Calculated properties

| compound | symmetry | functional | V/N [Å³/atom] |
|---|---|---|---|
| CsBr2 | C2/m | r2SCAN+D3(BJ)-ATM+SOC | 45.8 |